Computed values

an SnS-type monolayer of Pb2SeTe (Pb and Se above, Pb and Te below) (structural relaxation initialized in a polar state) was studied in r²SCAN (remark: not checked against measurements), where its mean effective charge of a metal cation over its polar off-centre shift equals 4.6 e. an SnS-type monolayer of PbSnSe2 (Sn and Se above, Pb and Se below) (structural relaxation initialized in a polar state) was studied in r2SCAN+rVV10 (remark: not checked against measurements), where its mean effective charge of a metal cation over its polar off-centre shift equals 5.0 e. Within DFT-LDA, a single layer of SnS-type SnGeSeTe with Ge and Te in the upper sublayer and Sn and Se in the lower sublayer (structural relaxation initialized in a polar state) (remark: not checked against measurements) is found to have a mean effective charge of a metal cation over its polar off-centre shift of 6.9 e.